{"compound": "a-In-Ga-O (cation ratio In:Ga = 1:5)", "system": "O atom (bonded to 3 Ga at 1.90 to 2.00 Å), defect-free, quenched sample 4", "method": "HSE06 on r²SCAN geometries", "remark": "such values missed their lab check; a learned potential made the glass", "¹⁷O C_Q [MHz]": 3.64}